formula & symmetry & case & method & remark & result & measured \\
\hline
monoclinic Ba$_{3}$LaS$_{4}$(10-1) slab & P2/c & - & r2SCAN+rVV10 & - & work function 1.74 eV & - \\
tetragonal Ba$_{24}$Si$_{7}$O$_{36}$(PO$_{4}$) & I-4m2 & (112) slab & r²SCAN & - & E$_{surf}$ 0.70 J/m^2 & - \\
cubic ruthenium tetroxide & - & - & r²SCAN & - & ion-clamped dielectric constant (r²SCAN) 3.30 & - \\
monoclinic Ba$_{8}$CrNb$_{7}$O$_{28}$ & Cm & - & r²SCAN & the magnetic order is undecided & maximum magnetic moment on an individual atom 0.73 μ_B; magnetization 0.01 T; min(E$_{non}$-FM) − E$_{FM}$ 0.0 meV per magnetic atom & - \\
cubic ordered ZnSe$_{0.75}$S$_{0.25}$(331) slab & P-43m & - & r2SCAN+rVV10 & - & E$_{surf}$ 0.75 J/m^2 & - \\
hexagonal Ni$_{2}$SnTe$_{2}$ & P6$_{3}$/mmc & - & r2SCAN+rVV10 & - & shear modulus of elasticity 27 GPa; elastic modulus (E) 69 GPa & - \\
monoclinic Sc$_{5}$HfN$_{5}$(101) slab & C2/m & - & r²SCAN & - & work function 2.33 eV & - \\
monoclinic Ba$_{8}$In$_{8}$O$_{19}$(010) slab & Cm & - & r²SCAN & - & E$_{surf}$ 0.93 J/m^2 & - \\
monoclinic Na$_{2}$Fe$_{2}$Ge$_{2}$N & C2/m & - & r²SCAN & - & shear modulus of elasticity 33 GPa; elastic modulus (E) 83 GPa & - \\
cubic CaY$_{2}$O$_{4}$ & Fd-3m & - & r2SCAN+rVV10 & - & volume per atom 15.7 Å³/atom & - \\
Ti3GaC & Pm-3m & - & r²SCAN & - & net magnetization 0.00 μB per atom & - \\
tetragonal ScTi$_{2}$Co$_{3}$ & P4/mmm & - & r2SCAN+rVV10 & - & elongation of the Wulff shape 1; particle flatness (Wulff model) 1.018; fractional area of the dominant set of symmetry-equivalent faces on the Wulff polyhedron 36 %; surface energy weighted by Wulff facet area fractions 2.52 J/m^2; formation energy E$_{f}$ of 5 nm NPs -0.118 eV atom⁻¹; sphericity of the equilibrium crystal shape 0.96 & - \\
orthorhombic Cu$_{5}$Al$_{5}$Pb$_{2}$ & Cmmm & - & r²SCAN & - & net magnetization 0.00 μB per atom & - \\
D022 Mn$_{3}$Ge & - & - & r²SCAN & - & shear modulus of elasticity 84 GPa; elastic modulus (E) 204 GPa & - \\
tetragonal CaScBi & I4/mmm & spin polarisation off & r2SCAN+rVV10 & - & enthalpy of formation -0.80 eV atom⁻¹ & - \\
trigonal NdZnI & P-3m1 & - & rev-vdW-DF2 & 4f levels left out & computed band-gap energy 0.00 eV & - \\
orthorhombic ordered In$_{0.5}$Al$_{0.5}$N & Pna2$_{1}$ & - & DD-r2SCANH with spin-orbit coupling & - & computed band-gap energy 3.27 eV & In0.5Al0.5N (alloy, wurtzite, P63mc): optical gap = 2.56 eV (film, sputtered on sapphire, degenerate n-type 10^20-10^21 cm-3, Burstein-Moss shifted) \\
rhombohedral NdZnPO & R-3m & - & HSE & 4f levels left out & computed smallest direct band-gap energy E$_{g}$,dir 2.09 eV; computed energy gap including spin-orbit interaction 1.96 eV & - \\
trigonal Ti$_{4}$SnSe$_{8}$(0001) slab & P-3m1 & - & RPBE & relaxed again to a volume 8% larger than its try's & energy of hydrogen adsorption with the revised Perdew–Burke–Ernzerhof (RPBE) functional 0.58 eV & - \\
hexagonal ZrNiAl & P-62m & - & r2SCAN+rVV10 & - & enthalpy of formation -0.67 eV atom⁻¹ & - \\
V5C2 & C2/c & interstitial O & r²SCAN & - & binding energy (BE) of one additional O atom 3.84 eV; change in cell volume induced by one extra oxygen atom 4.1 Å^3; net cell magnetic moment change ΔM for one added O atom 0.00 μ_B & - \\
monoclinic Ba$_{5}$Bi$_{5}$O$_{13}$ & C2 & Mg$_\text{i}$ & the study of a defect (r2SCAN, against HSE06's band edges) & - & ΔH$_{f}$ of the defect at E$_{F}$ = E$_{VBM}$ + E$_{g}$/2 in its most favorable growth limit 1.83 eV; interstitial formation energy at mid-gap (elemental reference) -2.99 eV & - \\
monoclinic MgHf$_{5}$N$_{6}$ & C2/m & dilute limit of Ni doping & r²SCAN & - & heat of solution of nickel on the nitrogen sublattice 2.77 eV; enthalpy of solution of Ni substituting for N at the solubility limit 3.19 eV; change in supercell volume on replacing one nitrogen atom with nickel 10.9 Å^3 & - \\
Hg3CdS4 & I-42m & (001) surface & RPBE & relaxed again to a volume 9% larger than its try's & energy of hydrogen adsorption with the revised Perdew–Burke–Ernzerhof (RPBE) functional 0.70 eV & - \\